Calculated properties

Compound & System & Method & Remark & Result \\
\hline
thermal ALD of Mo on Mo(321) from Mo(PhEt)2, then O3 & doses: 10 Pa for 2 s then 100 Pa for 10 s, with 5 s purges, PhEt: ethylbenzene & a mean-field microkinetic model on RPBE//rev-vdW-DF2 (worse than guessing on published processes) & this model missed its lab check; the growth of metal is probably false, as such processes give oxides; every site acts as a step edge in the model; the precursor already loosens a ligand as it lands; the model has no sink for the precursor's carbon, so any that stays limits growth; saturation is unsure, as dense layers rebuild the surface; unlimited, CVD-like growth from an endless supply of gas, with solid Mo2C favoured; the precursor alone deposits more if its residues can form a compound; the outcome rests on a by-product's vapour pressure, which is very unsure & net Mo GPC at 300 °C 3300 atoms/nm² \\
thermal ALD of MoSi2 on Si-terminated hexagonal MoSi2(10-11) from MoI4, then Si3H8 & doses: 10 Pa for 2 s then 100 Pa for 10 s, with 5 s purges & a mean-field microkinetic model on r2SCAN+rVV10//rev-vdW-DF2 (worse than guessing on published processes) & this model missed its lab check; growth from the precursor alone may be false; saturation is unsure, as dense layers rebuild the surface; unlimited, CVD-like growth from an endless supply of gas, with solid MoI2 favoured; the amount may depend on the film's assumed reach & net Mo GPC at 300 °C 34 atoms/nm²; net Si GPC at 300 °C 68 atoms/nm² \\